First-principles data

B-Ta2O5 (space group C2/c); DD-r²SCANH with spin-orbit coupling; excess of the least direct gap over the band gap by DD-r2SCANH 0.22 eV
Rb2Nb2OSe5 (space group P21, #4); DD-r²SCANH with spin-orbit coupling; excess of the least direct gap over the band gap by DD-r2SCANH 0.07 eV
NaLi2Cu3Te3 (space group Imm2, #44); DD-r²SCANH with spin-orbit coupling; excess of the least direct gap over the band gap by DD-r2SCANH 0.00 eV
SrICl (space group Pnma, #62); DD-r²SCANH with spin-orbit coupling; excess of the least direct gap over the band gap by DD-r2SCANH 0.00 eV
titanite-type CaAlTaO5; DD-r²SCANH with spin-orbit coupling; excess of the least direct gap over the band gap by DD-r2SCANH 0.07 eV
NaSnN (space group P63mc, #186); DD-r²SCANH with spin-orbit coupling; excess of the least direct gap over the band gap by DD-r2SCANH 0.28 eV
Cu2MgS2 (space group P-3m1, #164); DD-r²SCANH with spin-orbit coupling; excess of the least direct gap over the band gap by DD-r2SCANH 0.13 eV
zinc-blende GaP (space group F-43m); DD-r²SCANH with spin-orbit coupling; excess of the least direct gap over the band gap by DD-r2SCANH 0.58 eV
K4BeP2 (space group R-3m, #166); DD-r²SCANH; excess of the least direct gap over the band gap by DD-r2SCANH 0.04 eV
RuAs2O6 (space group P-31m, #162); DD-r²SCANH with spin-orbit coupling; excess of the least direct gap over the band gap by DD-r2SCANH 0.00 eV
Sr3Sc2O5I2 (space group Cmmm, #65); DD-r²SCANH with spin-orbit coupling; excess of the least direct gap over the band gap by DD-r2SCANH 0.00 eV
Cd3TeO6 (space group R3, #146); DD-r²SCANH with spin-orbit coupling; excess of the least direct gap over the band gap by DD-r2SCANH 0.05 eV
Ge2(OH)3F (space group P31m); DD-r²SCANH with spin-orbit coupling; excess of the least direct gap over the band gap by DD-r2SCANH 0.92 eV
AgNbO3 (space group Pmc21, #26); DD-r²SCANH with spin-orbit coupling; excess of the least direct gap over the band gap by DD-r2SCANH 0.23 eV
delafossite LuAgO2 (space group R-3m); DD-r²SCANH with spin-orbit coupling; excess of the least direct gap over the band gap by DD-r2SCANH 0.87 eV
BaSrNH (space group R3m); DD-r²SCANH with spin-orbit coupling; excess of the least direct gap over the band gap by DD-r2SCANH 0.10 eV
ZnInGaSe4 (space group I-4, #82); DD-r²SCANH with spin-orbit coupling; excess of the least direct gap over the band gap by DD-r2SCANH 0.00 eV
MgGa2SiN4 (space group I-42m, #121); DD-r²SCANH with spin-orbit coupling; excess of the least direct gap over the band gap by DD-r2SCANH 0.17 eV
LuAsO4 (space group I41/amd); DD-r²SCANH with spin-orbit coupling; excess of the least direct gap over the band gap by DD-r2SCANH 0.00 eV
alpha-Sb2O3; DD-r²SCANH with spin-orbit coupling; excess of the least direct gap over the band gap by DD-r2SCANH 0.19 eV
orthorhombic-II ZrO2; DD-r²SCANH with spin-orbit coupling; excess of the least direct gap over the band gap by DD-r2SCANH 0.00 eV
Sn3(PO4)F3 (space group R3, #146); DD-r²SCANH with spin-orbit coupling; excess of the least direct gap over the band gap by DD-r2SCANH 0.02 eV
TlF (space group Fm-3m, #225); DD-r²SCANH with spin-orbit coupling; excess of the least direct gap over the band gap by DD-r2SCANH 0.00 eV
2H-CuScO2 (space group P63/mmc); DD-r²SCANH with spin-orbit coupling; excess of the least direct gap over the band gap by DD-r2SCANH 0.06 eV
CsSb2F7 (space group C2, #5); DD-r²SCANH with spin-orbit coupling; excess of the least direct gap over the band gap by DD-r2SCANH 0.02 eV
CsYCdSe3 (space group Cmcm, #63); DD-r²SCANH with spin-orbit coupling; excess of the least direct gap over the band gap by DD-r2SCANH 0.03 eV
Ca2AgTa3O10 (space group I-4m2, #119); DD-r²SCANH with spin-orbit coupling; excess of the least direct gap over the band gap by DD-r2SCANH 0.00 eV
TiPN3 (space group Cc, #9); DD-r²SCANH; excess of the least direct gap over the band gap by DD-r2SCANH 0.19 eV
NaInAl2Te4 (space group I422, #97); DD-r²SCANH with spin-orbit coupling; excess of the least direct gap over the band gap by DD-r2SCANH 0.05 eV
MoO2F2 (space group R3, #146); DD-r²SCANH with spin-orbit coupling; excess of the least direct gap over the band gap by DD-r2SCANH 0.06 eV
Na2Li3AuO4 (space group C2/m, #12); DD-r²SCANH with spin-orbit coupling; excess of the least direct gap over the band gap by DD-r2SCANH 0.00 eV
Ba2Sr4N3H3 (space group C2/m, #12); DD-r²SCANH with spin-orbit coupling; excess of the least direct gap over the band gap by DD-r2SCANH 0.07 eV